Crystal, System, Theory, Remark, "H binding energy, positive when bound, referenced to 2 separate H_i 5.2 Å into a-Al2O3, E_F at the VBM of a-InGaZnO4 [eV]", "E_bind (>0 if bound) with respect to 2 separate H_i at 5.2 Å inside a-Al2O3, E_F at the a-InGaZnO4 mid-gap [eV]", "E_bind (>0 if bound) with respect to 2 separate H_i at 5.2 Å inside a-Al2O3, E_F at the a-InGaZnO4 conduction-band minimum [eV]"
an O vacancy with added 2 H near the interface of amorphous Al2O3 on amorphous InGaZnO4, 5.1 Å into the amorphous Al2O3 from interface 2, DFT-r2SCAN, one site in one model; includes a wider rearrangement of the stack; a lower structure may be missing; the passivant doesn't stay bonded at the defect; an unsure charge correction; not checked against measurements, -0.14, -0.14, -0.14